crystal & symmetry & functional & theoretical band gap [eV] \\
\hline
Cu$_{3}$GeSe$_{4}$ & I$\bar{4}$2m & r²SCAN & 0.00 \\
FrRbSnO$_{3}$ & C2/c & HSE06 & 3.43 \\
YIr$_{6}$Ge$_{4}$ & P$\bar{6}$m2 & r²SCAN & 0.00 \\
Na2MnRh2S6 & C2/m & HSE06 & 1.39 \\